Simulation summary

1. tetragonal Al₂MnCr (space group P4mm), (110) facet, 8.2 Å film: HSEsol electronic density of states near the Fermi level (within about 0.2 eV) 0.203 states/eV per atom
2. triclinic Ti₂WTa₃C₆ (space group P1̄), neutral W-on-Ti antisite defect, 24-atom cell, from the pure elements: HSE06 (remark: doubtful: it includes the strain energy of another functional's geometry) E_f 2.55 eV
3. trigonal Co₅Ru (space group P3̄m1), Ir substituting for Co (site 4 of 5), 3.33% Ir: PBEsol electronic density of states near the Fermi level (within about 0.4 eV) 1.078 states/eV per atom, spin polarization near EF -25.52 %, total magnetization of the cell 44.16 Bohr magnetons, maximum local spin moment 1.682 Bohr magnetons
4. orthorhombic VLiRb₂S₄ (space group Fddd), (010) facet, 6.5 Å film: HISS valence band maximum below the vacuum level 5.93 eV
5. hexagonal Sr₃As₂P (space group P6̄2m): MACE-MPA-0 (machine-learned potential) formation energy from the elements -1.08 eV atom⁻¹
6. WP4 (space group C2/c), Te substituting for P (next to 2 P and 2 W), 1 in 24: HSE06 (remark: doubtful: it includes the strain energy of another functional's geometry) energy of substitution 2.62 eV
7. cubic CuMoWNb (space group F4̄3m), Co substituting for Cu, 1 in 8: PBEsol (remark: doubtful: the moment doesn't fit the electron count, so bands are partly filled on this k-mesh) total magnetization of the cell 1.111 Bohr magnetons, maximum local spin moment 1.081 Bohr magnetons
8. trigonal Y₂Mg₄Ca₃ (space group P3̄m1), (101̄0) facet, 9.5 Å film: r²SCAN+SOC workfunction 2.94 eV